Calculated properties

the lanthanum scandium indium nitride LaSc2InN [P4/mmm] was studied in r²SCAN+SOC, where its density of states N(E) averaged over approximately E_F ± 0.4 eV equals 0.578 states/eV per atom.
intermetallic ZrV3Co2 [Fmm2] was studied in PBEsol, where its density of states N(E) averaged over approximately E_F ± 0.4 eV equals 1.216 states/eV per atom, its G_H equals 45.02 GPa, its Young's modulus (Voigt–Reuss–Hill average) equals 125.2 GPa, its ω_max(Γ) of the simulation cell equals 331.4 1/cm, its Poisson's ratio (Voigt–Reuss–Hill average) equals 0.391 and its longitudinal wave speed c_L in a polycrystal equals 5.814 km s⁻¹.